Computed values

crystal & symmetry & method & bulk modulus [GPa] \\
\hline
NiB12S11O54 & P1 & r2SCAN+rVV10 & 41 \\